Calculated properties

## CsSr2Cl5 (space group I4/mcm)
r2SCAN+rVV10 results
magnetic moment: 0.00 μ_B/atom

## NaTi2O4 (space group I-4m2)
DFT-r2SCAN results
ΔHf: -2.85 eV/atom